Computed values

wurtzite AlN in P63mc, C on N's site next to Ga on Al's site, charge +1, spin 1, about C1 symmetry, nucleus: Al with 3 N at 1.85 Å and 1 C at 2.15 Å, 2.15 Å from the atom with the most spin / PBEsol on HSE06 geometries (remark: the isotropic part lacks core polarization) / ²⁷Al Fermi contact coupling A_iso -3.39 MHz / ²⁷Al dipolar hyperfine coupling b (A∥ = a_iso + 2b) 6.44 MHz
θ-Al₂O₃ in C2/m, no. 12, defect pair of nitrogen incorporated on the oxygen sublattice and an aluminum vacancy, charge -3, spin 1/2, on the Al site with 4 O at a mean 1.77 Å and the O site with 3 Al at a mean 1.83 Å, about Cs symmetry, nucleus: Al with 5 O at 1.87 to 2.06 Å and 1 N at 1.92 Å, 1.92 Å from the atom with the most spin, mean of 2 alike / DD-PBE0 on HSE06 geometries (remark: the isotropic part lacks core polarization) / ²⁷Al Fermi contact coupling A_iso -30.6 MHz / ²⁷Al dipolar hyperfine coupling b (A∥ = a_iso + 2b) 2.24 MHz